compound	symmetry	system	method	net magnetization [μB/atom]
rhombohedral Mg$_{2}$Co$_{3}$Ga	R$\bar{3}$m	under biaxial strain of +2% in the (0001) plane	LDA (VWN)	0.57
Cs2IrClBr5	I4mm	-	DFT (PBEsol)	0.11